DFT results

Within PET-OMat-S (machine-learned potential), La2FeGe4 [Amm2] (remark: without LO-TO splitting) is found to have a maximum zone-center phonon frequency (no LO-TO splitting) of 291 cm^-1.

PdS5 [C2/m] was studied in r²SCAN (remark: doubtful: it relaxed to a cell whose proportions differ from the given one's by over 8%; without LO-TO splitting), where its maximum zone-center phonon frequency (no LO-TO splitting) equals 474 cm^-1.

Ba2AlSbO6 [Fm-3m] was studied in GGA-PBEsol (remark: without LO-TO splitting), where its maximum zone-center phonon frequency (no LO-TO splitting) equals 722 cm^-1.

LiZr2Mo [P4/mmm] was studied in PET-OMat-S (machine-learned potential) (remark: without LO-TO splitting), where its maximum zone-center phonon frequency (no LO-TO splitting) equals 337 cm^-1.